Simulation summary

According to r2SCAN+rVV10, substitutional boron in trigonal Te has a nearest-neighbour B–Te distance, charge state -1 of 2.13 Å, a B off-site displacement, q = -1 of 1.15 Å, a nearest-neighbour B–Te distance, charge state -3 of 2.27 Å and a B off-site displacement, q = -3 of 1.11 Å.
At the RPBE//rev-vdW-DF2 level, conversion of the ring species cyclo[CH2CH2CH2CH2CHCH]* to cyclo[CH2CH2CH2CHCHCH]* with release of H* onto N/Ti-terminated TiN(100) (remark: not checked against measurements) shows a reaction energy for separately adsorbed reactants and products of 0.89 eV.
According to detailed balance with unit sticking on optB88-vdW//rev-vdW-DF2, SiCl4 adsorbed on Si-terminated TiSi(210) (axes b < c < a) (remark: the same calculation in rev-vdW-DF2 missed its lab check on binding energies) has a desorption rate constant at 200 °C, log10(k/s⁻¹) of 9.4, a desorption rate constant at 300 °C, log10(k/s⁻¹) of 10.4 and a desorption rate constant at 400 °C, log10(k/s⁻¹) of 11.1.
According to DD-PBE0 + transition-state theory with r2SCAN prefactors, oxygen vacancy in amorphous In–Ga–O (In:Ga = 1:2) (180-atom supercell, sample 4) (remark: a learned potential made the glass; not checked against measurements; corrected for the glass's own relaxation) has an activation energy of the defect diffusion coefficient, charge +2, 100–400 °C of 1.32 eV and an Arrhenius pre-exponential of the diffusivity as log10(D0 in cm²/s), q = +2, T = 100–400 °C of -1.2.